{"formula": "Ga2Al10SiAs5Sb6", "sg": "P3m1", "case": "middle pair", "xc": "MS1", "remark": "doubtful: it includes the strain energy of another functional's geometry", "energy change ΔE on forming the pair from isolated defects [eV]": 0.037}
{"formula": "ZnHg2Cd3SbSe5", "sg": "Cm", "case": "distant dopant pair", "xc": "r²SCAN", "energy change ΔE on forming the pair from isolated defects [eV]": 0.022}
{"formula": "Zn6Hg2SeS7", "sg": "Pm", "case": "distant dopant pair", "xc": "r²SCAN", "energy change ΔE on forming the pair from isolated defects [eV]": -0.012}
{"formula": "W4Ta2PS9Se2", "sg": "P1", "case": "pair arrangement: intermediate", "xc": "r²SCAN", "remark": "doubtful: it includes the strain energy of another functional's geometry", "energy change ΔE on forming the pair from isolated defects [eV]": -0.008}
{"formula": "Ga8ZnRu3Sc3", "sg": "R3m", "case": "pair arrangement: intermediate", "xc": "r²SCAN+SOC", "remark": "doubtful: it includes the strain energy of another functional's geometry", "energy change ΔE on forming the pair from isolated defects [eV]": 0.249}
{"formula": "RbFr5H2Cl4", "sg": "Cm", "case": "pair arrangement: intermediate", "xc": "MS0", "remark": "doubtful: it includes the strain energy of another functional's geometry", "energy change ΔE on forming the pair from isolated defects [eV]": -0.065}
{"formula": "Ge7SbSi16", "sg": "C2/m", "case": "small pair separation", "xc": "GFN1-xTB (tight binding)", "energy change ΔE on forming the pair from isolated defects [eV]": -0.153}
{"formula": "Ti4Si2CdSb5", "sg": "Cm", "case": "distant dopant pair", "xc": "GGA-PBEsol", "remark": "doubtful", "energy change ΔE on forming the pair from isolated defects [eV]": -0.177}
{"formula": "Be8PO7", "sg": "Cc", "case": "middle pair", "xc": "r²SCAN", "remark": "doubtful: the cell, or its vacuum, may be too small for this result", "energy change ΔE on forming the pair from isolated defects [eV]": -1.383}
{"formula": "IrY4Si7", "sg": "P-6m2", "case": "pair arrangement: intermediate", "xc": "GGA-PBEsol", "remark": "doubtful: the cell, or its vacuum, may be too small for this result", "energy change ΔE on forming the pair from isolated defects [eV]": 0.855}
{"formula": "Bi2CN17", "sg": "P1", "case": "middle pair", "xc": "rVV10", "remark": "doubtful: the reference from which the result counts may be unsound", "energy change ΔE on forming the pair from isolated defects [eV]": -0.881}
{"formula": "Mo5VTa6C2N6", "sg": "Cm", "case": "distant dopant pair", "xc": "r²SCAN", "remark": "doubtful: the reference from which the result counts may be unsound", "energy change ΔE on forming the pair from isolated defects [eV]": 0.049}
{"formula": "W7Mo2Nb12Hf7C21", "sg": "R3", "case": "distant dopant pair", "xc": "GGA-PBEsol", "remark": "doubtful: the cells may differ in a second way, such as a distortion that only some of them made, so their differences needn't come from the stated change", "energy change ΔE on forming the pair from isolated defects [eV]": 0.897}
{"formula": "Ga2Al5GeSb8", "sg": "C2", "case": "far pair", "xc": "GAM", "remark": "doubtful: it includes the strain energy of another functional's geometry", "energy change ΔE on forming the pair from isolated defects [eV]": 0.010}
{"formula": "Nb6CS7", "sg": "Pm", "case": "distant dopant pair", "xc": "GGA-PBEsol", "remark": "doubtful", "energy change ΔE on forming the pair from isolated defects [eV]": -0.315}
{"formula": "IrAl7Pd8", "sg": "P1", "case": "pair arrangement: intermediate", "xc": "r²SCAN", "remark": "doubtful: the cell, or its vacuum, may be too small for this result", "energy change ΔE on forming the pair from isolated defects [eV]": -0.408}
{"formula": "Pt16Sn2W9", "sg": "Immm", "case": "small pair separation", "xc": "GGA-PBEsol", "remark": "doubtful", "energy change ΔE on forming the pair from isolated defects [eV]": -0.227}
{"formula": "Ir2Fe25", "sg": "I4/mmm", "case": "pair arrangement: intermediate", "xc": "PET-OMat-S (machine-learned potential)", "energy change ΔE on forming the pair from isolated defects [eV]": -0.054}
{"formula": "Nb7TaC4", "sg": "P-1", "case": "distant dopant pair", "xc": "r²SCAN+SOC", "remark": "doubtful: it includes the strain energy of another functional's geometry", "energy change ΔE on forming the pair from isolated defects [eV]": 0.000}
{"formula": "PbIn7O12", "sg": "P1", "case": "pair arrangement: intermediate", "xc": "HSE", "remark": "doubtful: it includes the strain energy of another functional's geometry", "energy change ΔE on forming the pair from isolated defects [eV]": -0.885}
{"formula": "HgGa7P4As4", "sg": "P1", "case": "distant dopant pair", "xc": "GFN1-xTB (tight binding)", "remark": "doubtful: the cell, or its vacuum, may be too small for this result", "energy change ΔE on forming the pair from isolated defects [eV]": -0.585}
{"formula": "Al7Cd2GeAs8S2", "sg": "Pm", "case": "small pair separation", "xc": "r²SCAN+D3(BJ)", "remark": "doubtful: a label or description may not fit the structure that was computed", "energy change ΔE on forming the pair from isolated defects [eV]": -0.142}
{"formula": "ZrNa2Ge2SO6", "sg": "P1", "case": "small pair separation", "xc": "r²SCAN", "remark": "doubtful: the reference from which the result counts may be unsound", "energy change ΔE on forming the pair from isolated defects [eV]": 0.237}
{"formula": "MnTi9Ge7", "sg": "P3", "case": "small pair separation", "xc": "HSEsol", "remark": "doubtful: it includes the strain energy of another functional's geometry", "energy change ΔE on forming the pair from isolated defects [eV]": 0.100}
{"formula": "InSn5Ge6Si4", "sg": "P1", "case": "middle pair", "xc": "GGA-PBEsol", "remark": "doubtful: the reference from which the result counts may be unsound", "energy change ΔE on forming the pair from isolated defects [eV]": 0.149}
{"formula": "Bi2Sr4Rb2O9F", "sg": "Pmmm", "case": "pair arrangement: intermediate", "xc": "r²SCAN", "remark": "doubtful: the cell's symmetry or starting geometry may have kept it from a lower structure", "energy change ΔE on forming the pair from isolated defects [eV]": 0.368}
{"formula": "In2B25P27", "sg": "Imm2", "case": "small pair separation", "xc": "r²SCAN", "energy change ΔE on forming the pair from isolated defects [eV]": -0.373}
{"formula": "Mo6S7Br", "sg": "R-3", "case": "distant dopant pair", "xc": "MACE-MPA-0 (machine-learned potential)", "energy change ΔE on forming the pair from isolated defects [eV]": -0.031}
{"formula": "Sn2Pb6Se2AsTe5", "sg": "Cm", "case": "distant dopant pair", "xc": "TM", "remark": "doubtful: it includes the strain energy of another functional's geometry", "energy change ΔE on forming the pair from isolated defects [eV]": -0.213}
{"formula": "Sn3Y9PTe5", "sg": "C2", "case": "distant dopant pair", "xc": "HSE", "remark": "doubtful: it includes the strain energy of another functional's geometry", "energy change ΔE on forming the pair from isolated defects [eV]": 0.045}
{"formula": "Cu4Ag2O7F", "sg": "C2", "case": "distant dopant pair", "xc": "PBEsol+D3(BJ)", "remark": "doubtful: it includes the strain energy of another functional's geometry", "energy change ΔE on forming the pair from isolated defects [eV]": -0.075}
{"formula": "V7Nb7Ta7C12P2", "sg": "P1", "case": "pair arrangement: intermediate", "xc": "SG4", "remark": "doubtful: it includes the strain energy of another functional's geometry", "energy change ΔE on forming the pair from isolated defects [eV]": 0.002}